First-principles data

interstitial Pd in amorphous MoN (optimized from starting points in the largest free-volume pockets, avg. over sites) was studied in r2SCAN (remark: this method missed its lab check; a learned potential made the glass; some hops end in hardly any well; an estimate, as the glass settled further at some sites; the glass settled further at some sites; single hops understate the barrier to diffusion), where its solution energy at the easiest hop's saddle against bulk Pd equals 2.20 eV.
Within PBEsol, the band of the bend of OH bonded to Si (mixed with the Si-O stretch of OH bonded to Si; 2 modes per cell) at the reacting site before the step O-H* + O-HfI3* → (O)2HfI2* + HI (earlier: HfI4 binds at O-H and loses I as HI) on a-SiO2 terminated by OH at an areal density of 4.1 nm⁻² (A_cell = 1.5 nm²) (remark: such values missed their lab check in r2SCAN+rVV10; one small patch, and a learned potential made the glass) is found to have a mean harmonic wavenumber weighted by IR intensity of 911 cm^-1.
An O atom (bonded to 2 Ga and 1 Zn at 1.81 to 2.07 Å) in gallium zinc oxide (amorphous, 5 Ga per 1 Zn) (melt-quench model no. 7, without defects) was studied in HSE06 on r²SCAN geometries (remark: such values missed their lab check; a learned potential made the glass; the sign means little, as η is near 1), where its ¹⁷O quadrupole coupling C_Q (eQV_zz/h) equals -5.45 MHz.
Within r²SCAN+rVV10 with HSE06 band edges, Er on Sb's site in rhombohedral Sb2Te3 [R-3m] (with the pure elements as reservoirs) (remark: an unsure finite-size correction; the guest's 4f shell is frozen; not checked against measurements) is found to have a formation energy ΔEf with the Fermi level at the center of the bandgap of -3.49 eV and a most stable charge state with the Fermi level at midgap of 0.00 e.
A defect pair of O-site N and O-site C in alpha-Al2O3 (ground-state configuration in each charge state) was studied in r2SCAN (remark: not checked against measurements), where its lowest principal value of the force dipole tensor at defect charge q = -1, Fermi level at the top of the valence band (positive when it dilates the crystal) equals -3.3 eV, its middle principal elastic dipole moment at charge -1, Fermi level at VBM (sign convention: positive expands the crystal) equals 18.5 eV and its elastic dipole tensor, max. principal value (q = -1, EF at VBM, > 0 for expansion) equals 22.2 eV.
the Al-P hydrolysis step in acidic wet etching of AlP (modeled by the AlCl2(H2O)-PH2 cluster) with aqueous H3O⁺ (3 extra explicit H2O, [etchant] = 1 M, hydrolysis pathway) was studied in PBE0-D3(BJ)/SMD//B3LYP-D4 (remark: this method missed its lab check; the metal has fewer neighbors than in many solids, so may react far more easily than its film; the metal may hold too few waters; ωB97M-V's barriers on metals are below measured ones), where its overall free-energy barrier ΔG‡ (25 °C, largest climb from the reactants or any earlier minimum) equals 27.1 kJ mol⁻¹ and its per-bond log10 TST rate (rate in s⁻¹) for 1 M etchant at T = 25 °C equals 8.0.
A Zn atom (bonded to 4 O at 1.89 to 2.12 Å) in indium zinc oxide (amorphous, 2 In per 1 Zn) (melt-quench model no. 6, without defects) was studied in HSE06 on r²SCAN geometries (remark: such values missed their lab check; a learned potential made the glass), where its ⁶⁷Zn NMR quadrupolar coupling parameter C_Q equals -31.6 MHz.
Within PBEsol ΔSCF on r²SCAN+rVV10 geometries, a C atom (bonded to 3 H and C) of intact adsorbed EtSH on clean hexagonal La2O3(0001) (areal coverage of 0.83 per square nanometer) (remark: not checked against measurements; at best metastable, as a reacted form is lower; a little less sure, as it converged slowly) is found to have a C 1s binding energy shift relative to C bonded to 3 H and C in gas-phase ethanethiol of -0.91 eV.
The recoil ejection of GeBr from the surface of initially bare Ge(100), with buckled dimers (p(2×2)), then modified (added HBr: 0.8 per nm²) (kick along the outward normal to the group GeBr as a whole, which has 3 Ge-Ge bonds to the surface and whose Ge lies 2.23 Å below the highest atom, 1.28 nm² cell at 0 K) was studied in RPBE on r²SCAN geometries (remark: the same calculation in r2SCAN missed its lab check on differences between elements' cohesive energies), where its energy cost of removing a neutral GeBr group with both fragment and surface held rigid equals 3.93 eV.
Within HSE06, a defect pair of a H interstitial defect and Zr-site Al in monoclinic ZrO2 (charge -1, spin 1/2, about C1 symmetry, nucleus: Zr with 7 O at 2.08 to 2.25 Å, 3.31 Å from the atom with the most spin) (remark: hardly checked against measurements for such a metal; this charge is never the stable one; much of the isotropic part may be the PAW potential's error; the isotropic part is numerically unsure by about 3 MHz; the orbital term is left out, and may be large; the isotropic part lacks core polarization) is found to have a ⁹¹Zr principal hyperfine coupling constant of smallest magnitude of 13.5 MHz, an intermediate-magnitude principal value of the ⁹¹Zr hyperfine tensor of 26.5 MHz and a largest-magnitude principal value of the ⁹¹Zr hyperfine tensor of 29.4 MHz.
diffusion of the pair of substitutional Mn and a vacancy on Ni sites in bulk MnP-type NiSi was studied in r2SCAN (remark: not checked against measurements), where its migration barrier Em equals 2.46 eV.
Within r2SCAN, a defect pair of substitutional S and substitutional Ga in diamond cubic Si [#227] (ground-state configuration in each charge state) is found to have a defect relaxation volume for q = 0 of 1.6 Å^3, a slope of the defect formation energy versus biaxial strain in the (001) plane (tensile positive) for charge state 0 of -13 meV/%, a strain derivative of the defect formation energy for uniaxial stress along [110] (tensile strain positive), charge state 0, minimum over defect orientations of -18 meV/% and a dE_f/dε for uniaxial stress ∥ [110] (ε > 0 in tension, q = 0, max. over orientations) of 6 meV/%.
Within HSE06+D3(BJ), interstitial H near the interface of amorphous SiO2 on monolayer MoS2 (0.4 Å into the monolayer MoS2 from interface 2, bonded to 1 O at charge +1, bonded to 1 S at charge -1) (remark: one site in one model; a metastable level; this method missed its lab check) is found to have a trap level Et(+1/0) measured from EV of the MoS2 monolayer of 2.07 eV, a trap depth ε(+1/0) below the monolayer MoS2 CBM of 0.05 eV, a thermodynamic transition level ε(+1/0) relative to the valence band maximum of amorphous SiO2 of 4.84 eV, a (+1/0) charge transition level below the CBM of amorphous SiO2 of 2.63 eV, a trap level Et(0/-1) measured from EV of the MoS2 monolayer of 1.89 eV and a trap depth ε(0/-1) below the monolayer MoS2 CBM of 0.23 eV.
Within HSE06-D3(BJ)//r²SCAN+rVV10, the reaction N-GaEt2* + N2H4 → N-GaEt(NHNH2)* + C2H6 (co-reactant's ligand exchange; following N-H* + GaEt3 → N-GaEt2* + C2H6; the grafted Ga is bonded to one N and one NH2 of the surface) on β-Si3N4(0001) with respective NH2 and NH surface densities of 6.0 and 6.0 nm⁻² (lateral cell size 1.50 nm²) (remark: r2SCAN+rVV10 missed its lab check on barriers) is found to have an intrinsic activation energy (adsorbed state to transition state) of 1.77 eV, a relative energy of the TS (separated reactants = 0) of 1.20 eV and a reverse activation barrier from an intermediate of 2.08 eV.
the C-site vacancy in the interface region of SiO2 on a 4H-SiC(1-100) substrate (2.1 Å inside the 4H-SiC as measured from interface 2, site with 4 bonds to Si) was studied in HSE06 (remark: one site in one model; the defect moves or rebonds away from this site), where its total spin magnetic moment (q = +2) equals 0.00 μ_B and its minimum silicon–silicon separation across the vacancy in the +2 charge state equals 3.09 Å.
An O atom (bonded to 3 Zn; to 1 Ga and 3 Zn without the defect; 2.87 Å from the defect) at an O vacancy with one H 3.0 Å away (charge -1; as H on metal; the missing O was bonded to 2 Ga and 2 Zn; the metals nearest to the vacant site are Ga at 1.1 Å, Ga at 1.7 Å, Zn at 2.5 Å, Ga at 3.2 Å and Zn at 3.4 Å) in gallium zinc oxide (amorphous, 2 Ga per 1 Zn) was studied in r2SCAN (remark: not checked against measurements; a learned potential made the glass; metals trap two of the electrons; includes a lasting rearrangement of the glass; without the cell's charged background, about 0.2 eV higher per unit of positive charge; with the core hole its sign may differ), where its initial-state chemical shift of the O 1s binding energy from its mean in the defect-free film equals -1.18 eV and its initial-state oxygen 1s core-electron binding energy minus that of the same atom without the defect equals -0.56 eV.
Within r²SCAN+rVV10, AlN in the zinc blende structure with silicon occupying 4.17% of the cation sites and carbon 4.17% of the anion sites (cell and ions relaxed to zero stress, single Al46Si2C2N46 SQS cell) is found to have an effective coordination of C atoms of 3.8 and a mean interatomic distance from C to its bonded neighbors of 1.881 Å.
F on O's site in amorphous InGaZnO4 (at an O site originally bonded to In at 2.05 Å, In at 2.06 Å, In at 2.12 Å, Fermi level at the conduction band minimum, against ½F2 and ½O2) was studied in HISS (remark: a learned potential made the glass; not checked against measurements; one site in one model; includes a lasting rearrangement of the glass), where its E^f (q = -1) equals 1.10 eV.
A Ta atom (in C6H19N3OTa; bonded to O and 3 N, and to 2 O of the surface) of the adsorbed product of the step O-Ta(NMe2)4* + H2O → O-Ta(NMe2)3(OH)* + HNMe2 (earlier: Ta(NMe2)5 binds at O-H and loses NMe2 as HNMe2) on hydroxylated m-HfO2(-111) with terminal and bridging OH coverages of 2.3 and 2.3 nm⁻² (areal coverage of 0.76 per square nanometer) was studied in r²SCAN ΔSCF on r²SCAN+rVV10 geometries (remark: not checked against measurements; the product may have lower forms; less sure for a transition metal in a compound), where its Ta 4f7/2 core-level shift vs. Ta bonded to 5 N in gas-phase pentakis(dimethylamido)tantalum equals 1.24 eV, its initial-state part of the Ta 4f7/2 shift (relative to Ta bonded to 5 N in gaseous Ta(NMe2)5) equals 2.01 eV and its final-state (screening) part of the Ta 4f7/2 shift (relative to Ta bonded to 5 N in gaseous Ta(NMe2)5) equals -0.77 eV.
the reaction NiCp(NO)* → Ni(cyclo[CCHCHCHCH])(NO)* + H* on Al/Ni-terminated NiAl(110) precovered with 2.1 CH3CH(CH2)CH3 per nm² (lateral cell area: 0.94 nm²) was studied in harmonic transition-state theory on r²SCAN+rVV10//rev-vdW-DF2 (remark: the same calculation in rev-vdW-DF2 missed its lab check on clean surfaces' barriers; may be too fast, as any rise to the separated fragments isn't counted), where its log10 of the forward rate constant in s⁻¹ at 200 °C equals -4.0, its log10 of the forward rate constant in s⁻¹ at 300 °C equals -1.0, its log10 of the forward rate constant in s⁻¹ at 400 °C equals 1.1 and its log10 of the reactive sticking probability at 300 °C, assuming no blocking by the layer equals 0.0.
Within r²SCAN on r²SCAN+rVV10 geometries, the reaction Se-Se + CH3OH → Se-OCH3 + H-Se of one molecule with one Se-Se bond in amorphous phase of GeSe2 (at one 2.38 Å bond picked for a low transition state, with the attacked Se bonded to 1 Ge and 1 Se, and the leaving Se to 1 Ge and 1 Se at an angle of 96° to the bond) (remark: barely checked against measurements; a learned potential made the glass; probably about 0.2 eV too low, to judge by coupled cluster on molecules; a higher saddle may lie on the way) is found to have a transition-state energy above the molecule's lowest state beside the bond of 2.04 eV.
Within DD-r²SCAN, a defect pair of O-site N and Y-site Hf in cubic Y2O3 [#206] (ground-state configuration in each charge state) (remark: the supercell may bias an open shell's anisotropy; unreliable, as a carrier is only weakly bound; not checked against measurements) is found to have a lower bound over defect orientations of the formation energy change per unit tensile biaxial strain in the (001) plane, charge -1, Fermi level at VBM of 16 meV/%, a (dE_f/dε_∥)_max over orientations, (001) biaxial strain, tension positive, q = -1, EF = E_VBM of 29 meV/%, a strain sensitivity of the defect formation energy under [110] uniaxial tensile stress, signed minimum over orientations (q = -1, Fermi level at VBM) of -7 meV/% and a strain coefficient of the formation energy (tension positive) for uniaxial loading along [110] with free lateral relaxation, most positive over orientations, charge -1, Fermi level at EV of 31 meV/%.
Within ωB97M-V/SMD//B3LYP-D4, the aqueous cleavage of the Si-O bond of SiF-O at a corner of the prism Si6O9, on the edge between its two triangles, whose other corners bear H (a cluster model of SiO2) by water (helped by H3PO4) (3 additional explicit water molecules, 1 M etchant, associative mechanism) (remark: this method missed its lab check) is found to have an overall free-energy barrier ΔG‡ (25 °C, largest climb from the reactants or any earlier minimum) of 71.6 kJ mol⁻¹, a per-bond log10 TST rate (rate in s⁻¹) for 1 M etchant at T = 25 °C of 0.3 and a log_10 of the per-bond second-order Eyring rate constant (M⁻¹ s⁻¹) at 25 °C in the dilute limit of 0.3.
Within r²SCAN on HSE06 geometries, a defect pair of a H interstitial defect and Ti-site Al in rutile TiO2 [#136] (charge +1, spin 1/2, about C1 symmetry, nucleus: O with 2 Ti at 1.86 to 2.06 Å and 1 Al at 1.90 Å, 2.66 Å from the atom with the most spin) is found to have a ¹⁷O NQCC of -1.77 MHz and a N↑ − N↓ in the atom's Voronoi cell of 0.038 electrons.
gaseous BCl3(NMe3) (name: trichloro(trimethylamine)boron) was studied in CCSD(T)//ωB97X-D3(BJ) (remark: not checked against measurements; the ion is at best metastable), where its anion VDE (anion is a weakly bound complex of fragments) equals 1.86 eV.
Within r²SCAN with a full core hole, an O atom (neighbours In at 2.05 Å (which has 5 O), In at 2.14 Å (6 O), In at 2.20 Å (6 O)) in indium zinc oxide (amorphous, 5 In per 1 Zn) (sample 5, generated by quenching, no defect introduced, smeared by 1 eV, energy axis anchored to the peak position measured for ZnO) (remark: not checked against measurements; a learned potential made the glass) is found to have an absolute height of the 1st of 3 peaks in the oxygen K-edge absorption spectrum of 0.88 Mb, a maximum cross-section σ_max of O K-edge absorption peak 2 of 3 of 0.77 Mb and an O K-edge absorption cross section at the 3rd of 3 peaks of 0.59 Mb.
The recoil ejection of Ge from the surface of clean Si0.5Ge0.5(100)-p(2×2) surface with buckled dimers (θ = 0° kick along the outward normal to Ge, 9.73 eV, anchored by 3 Ge-Ge and 1 Ge-Si bonds, 1.50 Å below the highest atom, 1.22 nm² cell, 0 K, single trajectory) was studied in r²SCAN molecular dynamics, where its restoring force on Ge at 10.19 fs equals 2.83 eV/Å, its restoring force on Ge at 21.73 fs equals 2.95 eV/Å, its restoring force on Ge at 34.34 fs equals 1.93 eV/Å, its restoring force on Ge at 45.49 fs equals 1.26 eV/Å, its restoring force on Ge at 59.56 fs equals 1.60 eV/Å and its restoring force on Ge at 74.88 fs equals 1.95 eV/Å.
an O vacancy in amorphous In-Ga-Zn oxide (In:Ga:Zn = 1:1:2) (mean over sites) was studied in r2SCAN (remark: a learned potential made the glass; not checked against measurements; the RPA puts such levels lower in energy; some of its traps are shallow in r2SCAN, and may ionise in a larger cell), where its (+2/0) defect level below the bottom of the conduction band equals -0.18 eV.
An O atom (neighbours Zn at 2.00 Å (which has 4 O), In at 2.11 Å (5 O), Zn at 2.15 Å (4 O), In at 2.22 Å (5 O); 3.76 Å from the defect) at an O vacancy holding one H (charge -1; as H on metal; the missing O was bonded to 2 In and 2 Zn; nearest metals In at 1.6 Å, In at 2.0 Å, Zn at 2.1 Å, Zn at 3.2 Å and Zn at 3.5 Å) in amorphous oxide with a metal composition of In:Ga:Zn = 5:1:3 was studied in r²SCAN ΔSCF (remark: not checked against measurements; a learned potential made the glass; metals trap two of the electrons, and in HSE06 such forms are almost never as stable as charge +1; without the cell's charged background, about 0.2 eV higher per unit of positive charge), where its XPS chemical shift ΔEb of the O 1s level relative to its mean in the defect-free film equals 0.23 eV.
An O atom (neighbours Zn at 1.99 Å (which has 4 O), Zn at 2.00 Å (4 O), Zn at 2.06 Å (4 O), In at 2.20 Å (4 O); 2.74 Å from the defect) at an O vacancy (charge +2; the missing O was bonded to 1 In and 3 Zn; nearest metals Zn at 2.3 Å, Zn at 2.3 Å, Zn at 2.5 Å, In at 2.5 Å and Zn at 3.1 Å) in amorphous In-Zn oxide (In:Zn = 1:3) was studied in r²SCAN ΔSCF (remark: not checked against measurements; a learned potential made the glass; includes a lasting rearrangement of the glass; without the cell's charged background, about 0.2 eV higher per unit of positive charge), where its XPS chemical shift ΔEb of the O 1s level relative to its mean in the defect-free film equals 0.36 eV.
Within RPBE//rev-vdW-DF2, MoOBr4_ads → MoBr4_ads + O_ads on silicon-terminated Mo5Si3(110) (remark: the barrier may be far too high, as the path may not begin at the reactant's lowest pose) is found to have a reaction barrier measured from the adsorbed reactant of 0.82 eV and a transition-state energy referenced to the vapour-phase reactant of -1.01 eV.
Within B3LYP-D4/C-PCM, the transition state in the aqueous oxidation of the Ge-H bond of GeH2(SiH3)-H (a cluster model of SiGe) by H2SO5 (3 further explicit waters, etchant at 1 mol/L, its parts already together, one-step oxidation; at this point: Ge-O forms, H-O forms, Ge-H breaks, O-O breaks and H transfer) is found to have a germanium–hydrogen separation along the bond to the leaving group of 1.631 Å, a magnitude of the imaginary vibrational frequency of 787 cm^-1, a forming Ge–O bond distance of 3.014 Å and a bond angle between the attacking and departing groups of 8 deg.